Calculated properties

At the DFT-r2SCAN level, monoclinic Al2Ga4Ba3 (space group C2/m) shows a nearest neighbours (Ga–Ga) of 2.54 Å, a nearest neighbours (Ga–Al) of 2.62 Å and a nearest neighbours (Ba–Ga) of 3.40 Å. At the DFT-r2SCAN level, monoclinic Bi2BaB4O10 (space group P21/c) shows a nearest neighbours (B–O) of 1.35 Å, a nearest neighbours (Bi–O) of 2.13 Å and a nearest neighbours (Ba–O) of 2.76 Å. According to r2SCAN+U, monoclinic EuCuC2O6 (space group C2/c) has a nearest neighbours (C–O) of 1.27 Å, a nearest neighbours (Cu–O) of 1.89 Å and a nearest neighbours (Eu–O) of 2.49 Å. At the DFT-r2SCAN level, monoclinic Zn3NaCsO4 (space group Cm) shows a nearest neighbours (Zn–O) of 1.92 Å, a nearest neighbours (Na–O) of 2.19 Å and a nearest neighbours (Cs–O) of 2.96 Å. At the DFT-r2SCAN level, SrZn2F6 (space group P-31m) shows a nearest neighbours (Zn–F) of 2.03 Å and a nearest neighbours (Sr–F) of 2.44 Å. At the r2SCAN+rVV10 level, perfluoropentacene (C22F14) (space group P21/c) shows a nearest neighbours (C–F) of 1.32 Å and a nearest neighbours (C–C) of 1.36 Å. According to r2SCAN+rVV10, Cs2Zr7CCl18 (space group R-3) has a nearest neighbours (Zr–C) of 2.25 Å, a nearest neighbours (Zr–Cl) of 2.54 Å and a nearest neighbours (Cs–Cl) of 3.57 Å. According to r2SCAN+rVV10, monoclinic TbPrNBr3 (space group C2/m) has a nearest neighbours (Tb–N) of 2.24 Å, a nearest neighbours (Pr–N) of 2.43 Å, a nearest neighbours (Tb–Br) of 2.92 Å and a nearest neighbours (Pr–Br) of 3.01 Å. At the r2SCAN+rVV10 level, triclinic Cs2(C6HO4Cl2)2(C6H2O4Cl2)·6H2O (space group P-1) shows a nearest neighbours (H–O) of 0.98 Å, a nearest neighbours (C–O) of 1.23 Å, a nearest neighbours (C–C) of 1.37 Å, a nearest neighbours (C–Cl) of 1.72 Å and a nearest neighbours (Cs–O) of 3.02 Å. At the DFT-r2SCAN level, cubic IrNi4Hf (space group F-43m) shows a nearest neighbours (Ni–Ni) of 2.33 Å, a nearest neighbours (Hf–Ni) of 2.77 Å and a nearest neighbours (Ni–Ir) of 2.77 Å. According to DFT-r2SCAN, tetragonal AuPd5Ge (space group P4/mmm) has a nearest neighbours (Pd–Ge) of 2.48 Å and a nearest neighbours (Pd–Au) of 2.82 Å. At the r2SCAN+rVV10 level, K2LiSrBr5 (space group Cmc21) shows a nearest neighbours (Li–Br) of 2.43 Å, a nearest neighbours (Sr–Br) of 2.97 Å and a nearest neighbours (K–Br) of 3.24 Å. According to r2SCAN+U+rVV10, triclinic FeSb2O3Br2 (space group P-1) has a nearest neighbours (Sb–O) of 2.02 Å, a nearest neighbours (Fe–O) of 2.05 Å, a nearest neighbours (Fe–Br) of 2.57 Å and a nearest neighbours (Sb–Br) of 2.81 Å. According to r2SCAN+rVV10, K3Pb2Cl8 (space group P-1) has a nearest neighbours (Pb–Cl) of 2.69 Å and a nearest neighbours (K–Cl) of 3.03 Å. According to DFT-r2SCAN, orthorhombic AmP3O9 (space group C2221) has a nearest neighbours (P–O) of 1.48 Å and a nearest neighbours (Am–O) of 2.36 Å. At the r2SCAN+rVV10 level, rhombohedral UBa3NaS6 (space group R-3c) shows a nearest neighbours (U–S) of 2.62 Å, a nearest neighbours (Na–S) of 2.95 Å and a nearest neighbours (Ba–S) of 3.18 Å. At the r2SCAN+rVV10 level, monoclinic C14H14AgClN4O6 (space group C2/c) shows a nearest neighbours (N–H) of 1.02 Å, a nearest neighbours (C–H) of 1.08 Å, a nearest neighbours (C–O) of 1.24 Å, a nearest neighbours (C–N) of 1.34 Å, a nearest neighbours (C–C) of 1.39 Å and a nearest neighbours (O–Cl) of 1.45 Å. At the r2SCAN+rVV10 level, Bi2SnSe4 (space group Cmcm) shows a nearest neighbours (Sn–Se) of 2.79 Å and a nearest neighbours (Bi–Se) of 2.88 Å. According to r2SCAN+U, orthorhombic Fe10OF19 (space group Amm2) has a nearest neighbours (Fe–O) of 1.92 Å and a nearest neighbours (Fe–F) of 1.97 Å. At the r2SCAN+U level, tetragonal FeCoBi2O6 (space group P4mm) shows a nearest neighbours (Co–O) of 1.76 Å, a nearest neighbours (Fe–O) of 1.81 Å and a nearest neighbours (Bi–O) of 2.28 Å. At the DFT-r2SCAN level, rhombohedral Sm4Ge3S12 (space group R3c) shows a nearest neighbours (Ge–S) of 2.20 Å and a nearest neighbours (Sm–S) of 2.83 Å. According to DFT-r2SCAN, tetragonal Zn4AgPd3La2 (space group P-4m2) has a nearest neighbours (Pd–Zn) of 2.53 Å, a nearest neighbours (Ag–Zn) of 2.57 Å and a nearest neighbours (La–Pd) of 3.26 Å. At the DFT-r2SCAN level, Ta5W (space group Cmmm) shows a nearest neighbours (Ta–W) of 2.78 Å and a nearest neighbours (Ta–Ta) of 2.84 Å. At the DFT-r2SCAN level, orthorhombic PtNi5Sc6 (space group Cmmm) shows a nearest neighbours (Sc–Ni) of 2.70 Å and a nearest neighbours (Sc–Pt) of 2.77 Å. At the r2SCAN+rVV10 level, K2LiScCl6 (space group P21/c) shows a nearest neighbours (Sc–Cl) of 2.48 Å, a nearest neighbours (Li–Cl) of 2.54 Å and a nearest neighbours (K–Cl) of 3.12 Å. According to DFT-r2SCAN, orthorhombic HgRa2F8 (space group Immm) has a nearest neighbours (Hg–F) of 2.00 Å, a nearest neighbours (F–F) of 2.57 Å and a nearest neighbours (Ra–F) of 2.73 Å. At the DFT-r2SCAN level, tetragonal Pd7MnAs2Te2 (space group I4/mmm) shows a nearest neighbours (Pd–As) of 2.43 Å, a nearest neighbours (Pd–Te) of 2.71 Å and a nearest neighbours (Mn–Pd) of 2.78 Å. At the DFT-r2SCAN level, tetragonal AuLa8Ge5 (space group I-4) shows a nearest neighbours (La–Ge) of 3.06 Å and a nearest neighbours (La–Au) of 3.08 Å. According to r2SCAN+rVV10, C12H11FeNO5S (space group P-1) has a nearest neighbours (H–O) of 0.98 Å, a nearest neighbours (H–C) of 1.08 Å, a nearest neighbours (C–O) of 1.15 Å, a nearest neighbours (N–C) of 1.34 Å, a nearest neighbours (C–S) of 1.75 Å and a nearest neighbours (Fe–C) of 1.75 Å. According to DFT-r2SCAN, NiPd4AlP (space group P4/mmm) has a nearest neighbours (Pd–P) of 2.43 Å, a nearest neighbours (Ni–Pd) of 2.65 Å and a nearest neighbours (Pd–Al) of 2.65 Å. According to DFT-r2SCAN, Ca3USc2P6 (space group C2/m) has a nearest neighbours (U–P) of 2.66 Å, a nearest neighbours (Sc–P) of 2.71 Å and a nearest neighbours (Ca–P) of 2.90 Å. At the DFT-r2SCAN level, trigonal Rh3Mn2Ge (space group P-3m1) shows a nearest neighbours (Mn–Rh) of 2.60 Å and a nearest neighbours (Rh–Ge) of 2.60 Å.